Simulation summary

## Si dangling bond (backed by three C) with added O near the interface of nitrided SiO2 on the polar faces of 4H-SiC, 0.7 Å into the 4H-SiC from interface 1, the Si face, (0001), of 4H-SiC against nitrided SiO2
HISS results
remark: one site in one model; a lower structure may be missing; the passivant also bonds to other atoms; a nearby site is lower; a lower state of another sort isn't counted; the same calculation in HSE06 missed its lab check
(+1/-1) charge transition level above the VBM of 4H-SiC: 0.09 eV

## V_Ga close to the coherent Al0.5Ga0.5N/GaN(0001) heterointerface, Al0.5Ga0.5N strained to GaN, 1.0 Å into the GaN from interface 1, the Ga face, (0001), of GaN against Al0.5Ga0.5N, at a site bonded to 4 N
TASK results
remark: one site in one model; the same calculation in HSE06 missed its lab check
U_eff (q = -1): 0.45 eV
U_eff (q = -2): 0.43 eV

## the aqueous oxidation of the Si-C bond of Si(OSiH3)2(OH)-CH3 (a cluster model of a low-k organosilicate) by H2O2 with F⁻, 3 further explicit waters, etchant at 1 mol/L, its parts already together, multistep oxidation
PBE0-D3(BJ)/SMD//B3LYP-D4 results
remark: this method missed its lab check; in ωB97M-V/SMD it lies below a neighboring minimum, so is no barrier from that side
first transition-state free energy with respect to infinitely separated reactants (silicon–oxygen bond formation and hydrogen transfer, 25 °C): 75.1 kJ mol⁻¹

## Si–N bond scission by aqueous HF/HCl in the SiN_x model cluster Si(NHSiH3)2(NH2)-NHSiH3, 3 further explicit waters, etchant at 1 mol/L, its parts already together, associative path
ωB97M-V/SMD//B3LYP-D4 results
remark: this method missed its lab check; the change with temperature is unreliable; ωB97M-V's Si-N barriers are far below those from measured etch rates
ΔG‡(80 °C, largest rise from reactants or any earlier minimum): 24.8 kJ mol⁻¹
log10 of the per-bond transition state theory rate in s⁻¹ at 80 °C with 1 M preformed etchant complex: 9.2

## platinum adatom on molybdenum (100)
r²SCAN+rVV10 results
remark: this method missed its lab check on metal adatoms; the slab's magnetism may be an artefact
E_ads (vs. isolated atom, negative = bound): -7.024 eV

## elementary step NH2* + * → NH* + H* on Rh(100)
r²SCAN+rVV10//rev-vdW-DF2 results
remark: not checked against measurements
reaction energy with each species adsorbed separately: -0.25 eV

## beta-Ga2O3 (#12), Rh replacing Ga (RhGa), charge +1, spin 1/2, on the Ga site with 6 O at a mean 2.00 Å, about Cs symmetry, nucleus: O with 2 Ga at 1.88 Å and 1 Rh at 1.93 Å, 1.93 Å from the atom with the most spin
r²SCAN on HSE06 geometries results
remark: in a test radical the isotropic part was over 25% off the all-electron value
¹⁷O isotropic hyperfine coupling constant: -25.8 MHz
A_dip(¹⁷O) (A∥ = A_iso + 2A_dip): -27.4 MHz

## amorphous phase of In-Ga-Zn-O with 3:1:2 cation stoichiometry, Zn atom (bonded to 5 O and 1 H; to 5 O without the defect; 1.81 Å from the defect) at an O vacancy with one H 2.3 Å away (charge -1; as H on metal; the missing O was bonded to 3 In and 1 Ga; the metals nearest to the vacant site are Ga at 1.8 Å, In at 2.1 Å, In at 2.3 Å, In at 2.7 Å and Zn at 3.0 Å)
LAK on r²SCAN geometries results
remark: such values missed their lab check; a learned potential made the glass; the structure isn't a minimum in HSE06; it may ionize in a larger cell; metals trap two of the electrons, and in HSE06 such forms are almost never as stable as charge +1
⁶⁷Zn quadrupole coupling C_Q (eQV_zz/h): -16.2 MHz